Formula	Symmetry	Functional	Result	experiment
Cs3Ga7Ge6As4	F-43m	r2SCAN+rVV10	volumetric mass density 5.60 g/cm³; E_hull (compound itself excluded from the hull) -13 meV atom⁻¹; cohesion energy 3.34 eV atom⁻¹	-
ScAlSe3	Pnma	r2SCAN+rVV10	volumetric mass density 4.01 g/cm³; E_hull (compound itself excluded from the hull) 18 meV atom⁻¹; cohesion energy 4.68 eV atom⁻¹	-
Zr4NbMoC2N2	Pmma	DFT (r2SCAN)	volumetric mass density 7.39 g/cm³; E_hull (compound itself excluded from the hull) 62 meV atom⁻¹; cohesion energy 7.15 eV atom⁻¹; electronic density of states at the Fermi level N(EF) 0.32 per eV per atom	-
HoNi4Tl	F-43m	DFT (r2SCAN)	volumetric mass density 11.72 g/cm³; E_hull (compound itself excluded from the hull) 27 meV atom⁻¹; electronic density of states at the Fermi level N(EF) 0.70 per eV per atom	-
Sr2CaAs4	Fdd2	r2SCAN+rVV10	volumetric mass density 4.52 g/cm³; E_hull (compound itself excluded from the hull) 13 meV atom⁻¹; cohesion energy 3.76 eV atom⁻¹	-
Y8C3OSe4	R-3m	DFT (r2SCAN)	volumetric mass density 5.68 g/cm³; E_hull (compound itself excluded from the hull) 23 meV atom⁻¹; cohesion energy 6.01 eV atom⁻¹; electronic density of states at the Fermi level N(EF) 0.25 per eV per atom	-
Cu2ReCl6	R-3	optB88-vdW	volumetric mass density 4.46 g/cm³; E_hull (compound itself excluded from the hull) 46 meV atom⁻¹	-
HgCrO4	Pmn2_1	r2SCAN+U	volumetric mass density 5.97 g/cm³; E_hull (compound itself excluded from the hull) 12 meV atom⁻¹	HgCrO4 (monoclinic): density = 6.06 g/cm³ (298 K)
BiCu2SbS4	Pmc21	r2SCAN+D4	volumetric mass density 5.78 g/cm³; E_hull (compound itself excluded from the hull) 20 meV atom⁻¹	-
Ra2Pa2O7	Cmcm	DFT (r2SCAN)	volumetric mass density 8.16 g/cm³; E_hull (compound itself excluded from the hull) 35 meV atom⁻¹; cohesion energy 6.83 eV atom⁻¹	-
Cu6SnO8	Fm-3m	r2SCAN+U+rVV10	volumetric mass density 5.46 g/cm³; E_hull (compound itself excluded from the hull) 77 meV atom⁻¹	-
Ni5AlSi	P4/mmm	DFT (r2SCAN)	volumetric mass density 7.22 g/cm³; E_hull (compound itself excluded from the hull) 68 meV atom⁻¹; cohesion energy 4.91 eV atom⁻¹; electronic density of states at the Fermi level N(EF) 0.65 per eV per atom	-
CsCo43Ni2	P-31m	DFT (r2SCAN)	volumetric mass density 8.32 g/cm³; E_hull (compound itself excluded from the hull) 67 meV atom⁻¹; cohesion energy 4.57 eV atom⁻¹; electronic density of states at the Fermi level N(EF) 0.69 per eV per atom	-
LaTc4Ge2	Cmmm	DFT (r2SCAN)	volumetric mass density 8.96 g/cm³; E_hull (compound itself excluded from the hull) -59 meV atom⁻¹; cohesion energy 5.71 eV atom⁻¹; electronic density of states at the Fermi level N(EF) 0.52 per eV per atom	-
MnHfO4(AsO4)	P2_1/m	r2SCAN+rVV10	volumetric mass density 4.02 g/cm³; E_hull (compound itself excluded from the hull) 163 meV atom⁻¹; cohesion energy 5.18 eV atom⁻¹	-
NaPbBi7Si6O24	P3	DFT (r2SCAN)	volumetric mass density 6.63 g/cm³; E_hull (compound itself excluded from the hull) 47 meV atom⁻¹; cohesion energy 5.11 eV atom⁻¹	-
Ca15Ru(O2)16	I4/mmm	DFT (r2SCAN)	volumetric mass density 3.51 g/cm³; E_hull (compound itself excluded from the hull) 212 meV atom⁻¹; cohesion energy 4.59 eV atom⁻¹	-
α-Na3PO4	P-421c	DFT (r2SCAN)	volumetric mass density 2.68 g/cm³; E_hull (compound itself excluded from the hull) 33 meV atom⁻¹; cohesion energy 4.59 eV atom⁻¹	cohesive energy = 3550.7 kJ/mol (enthalpy of atomisation at 298 K)
Sr2Ta2O7	Cmc2_1	DFT (r2SCAN)	volumetric mass density 7.00 g/cm³; E_hull (compound itself excluded from the hull) -11 meV atom⁻¹; cohesion energy 6.91 eV atom⁻¹	-
Na2Pd6Si	Fm-3m	DFT (r2SCAN)	volumetric mass density 7.87 g/cm³; cohesion energy 3.82 eV atom⁻¹; electronic density of states at the Fermi level N(EF) 0.309 per eV per atom	-
FeNiGe	F-43m	DFT (r2SCAN)	volumetric mass density 7.31 g/cm³; E_hull (compound itself excluded from the hull) 101 meV atom⁻¹; cohesion energy 4.48 eV atom⁻¹; electronic density of states at the Fermi level N(EF) 0.35 per eV per atom	-
inverse Heusler Mn2NiAl	-	DFT (r2SCAN)	volumetric mass density 6.31 g/cm³; E_hull (compound itself excluded from the hull) 32 meV atom⁻¹; cohesion energy 3.99 eV atom⁻¹; electronic density of states at the Fermi level N(EF) 0.49 per eV per atom	-
Y2BeO4	Pnma	DFT (r2SCAN)	volumetric mass density 4.58 g/cm³; E_hull (compound itself excluded from the hull) 29 meV atom⁻¹; cohesion energy 6.93 eV atom⁻¹	-
RbNa3O2	R-3m	r2SCAN+rVV10	volumetric mass density 3.04 g/cm³; E_hull (compound itself excluded from the hull) 33 meV atom⁻¹; cohesion energy 2.95 eV atom⁻¹	-
Mn(SO4)2	P-3	r2SCAN+U+rVV10	volumetric mass density 3.21 g/cm³; E_hull (compound itself excluded from the hull) 24 meV atom⁻¹	-
Sr2CoScPO3	P4/nmm	DFT (r2SCAN)	volumetric mass density 4.83 g/cm³; E_hull (compound itself excluded from the hull) -1 meV atom⁻¹; cohesion energy 5.64 eV atom⁻¹; electronic density of states at the Fermi level N(EF) 0.11 per eV per atom	-
Ba2Nd2Cd2H	I-4	DFT-PBEsol	volumetric mass density 6.10 g/cm³; E_hull (compound itself excluded from the hull) 51 meV atom⁻¹; electronic density of states at the Fermi level N(EF) 0.88 per eV per atom	-
CsHfReN4	R-3m	r2SCAN+rVV10	volumetric mass density 5.99 g/cm³; E_hull (compound itself excluded from the hull) 93 meV atom⁻¹; cohesion energy 5.75 eV atom⁻¹	-
CaIn2I4	Pnma	DFT (r2SCAN)	volumetric mass density 4.61 g/cm³; E_hull (compound itself excluded from the hull) 13 meV atom⁻¹; cohesion energy 2.80 eV atom⁻¹	-
La5O6	C2/m	DFT (r2SCAN)	volumetric mass density 6.52 g/cm³; cohesion energy 6.50 eV atom⁻¹; electronic density of states at the Fermi level N(EF) 0.424 per eV per atom	-
ZrTi2C3	P-3m1	r2SCAN+rVV10	volumetric mass density 5.57 g/cm³; E_hull (compound itself excluded from the hull) 61 meV atom⁻¹; cohesion energy 7.45 eV atom⁻¹; electronic density of states at the Fermi level N(EF) 0.14 per eV per atom	-
NaCaLa3Pt5As5	Cc	DFT (r2SCAN)	volumetric mass density 9.11 g/cm³; E_hull (compound itself excluded from the hull) 25 meV atom⁻¹; cohesion energy 5.06 eV atom⁻¹; electronic density of states at the Fermi level N(EF) 0.28 per eV per atom	-